Compound	Case	Theory	Remark	Result
amorphous InGaZnO4 (cooled at 3 K/ps)	O atom (bonded to 2 Ga and 1 Zn at 1.82 to 1.95 Å), defect-free, quenched sample 7	LAK on r2SCAN geometries	such values missed their lab check; a learned potential made the glass	C_Q(¹⁷O) 4.39 MHz
amorphous Ga-Zn mixed oxide with a molar Ga-to-Zn ratio of 1:1	O atom (bonded to 2 Ga and 1 Zn; 3.00 Å from the defect) at an O vacancy holding one H (charge +1; as H on metal; the missing O was bonded to 2 Ga and 2 Zn; nearest metals Zn at 1.8 Å, Zn at 2.0 Å, Ga at 2.5 Å, Zn at 3.0 Å and Ga at 3.0 Å)	LAK on r2SCAN geometries	such values missed their lab check; a learned potential made the glass	C_Q(¹⁷O) 4.40 MHz
amorphous In-Zn mixed oxide with a molar In-to-Zn ratio of 1:5	O atom (bonded to 4 Zn at 1.92 to 2.12 Å) (the lower in coupling of 2 such), non-defective cell, melt-quench realization 1	LAK on r2SCAN geometries	such values missed their lab check; a learned potential made the glass	C_Q(¹⁷O) -1.59 MHz
a-In–Ga–Zn–O with cation ratio In:Ga:Zn = 3:1:1	O atom (bonded to 3 In and 1 Zn at 1.93 to 2.37 Å), non-defective cell, melt-quench realization 2	r2SCAN meta-GGA	such values missed their lab check; a learned potential made the glass	C_Q(¹⁷O) 1.80 MHz; η (EFG) 0.10
amorphous In-Ga-Zn oxide (In:Ga:Zn = 1:2:1)	O atom (bonded to 1 Ga and 3 Zn; 3.64 Å from the defect) at an O vacancy holding two H (charge +2; as one H on metal and a hydroxyl; the missing O was bonded to 1 In, 2 Ga and 1 Zn; nearest metals Zn at 1.8 Å, In at 2.0 Å, Ga at 2.4 Å, Ga at 2.8 Å and Ga at 3.2 Å)	HSE06 on r2SCAN geometries	such values missed their lab check; a learned potential made the glass; includes a lasting rearrangement of the glass; the sign means little, as η is near 1	C_Q(¹⁷O) -1.86 MHz
a-In–Ga–Zn–O with cation ratio In:Ga:Zn = 2:1:1	O atom (bonded to 2 In and 1 Zn at 1.94 to 2.09 Å), non-defective cell, melt-quench realization 5	r2SCAN with semicore states	such values missed their lab check; a learned potential made the glass	C_Q(¹⁷O) 4.50 MHz
a-In–Ga–Zn–O with cation ratio In:Ga:Zn = 2:2:1	O atom (bonded to 3 In and 1 Ga; to 3 In without the defect; 3.23 Å from the defect) at interstitial H (charge +1; as a hydroxyl; nearest metals Ga at 2.4 Å, In at 2.6 Å, In at 2.7 Å, In at 3.0 Å and Ga at 3.3 Å)	LAK on r2SCAN geometries	such values missed their lab check; a learned potential made the glass; includes a lasting rearrangement of the glass	C_Q(¹⁷O) -2.64 MHz
amorphous In-Ga-Zn oxide (In:Ga:Zn = 4:1:1)	O atom (bonded to 2 In and 1 Ga; 3.18 Å from the defect) at an O vacancy (charge +2; the missing O was bonded to 3 In and 1 Ga; nearest metals In at 2.2 Å, In at 2.3 Å, In at 2.4 Å, Ga at 2.4 Å and In at 3.1 Å)	HSE06 on r2SCAN geometries	such values missed their lab check; a learned potential made the glass	C_Q(¹⁷O) 5.42 MHz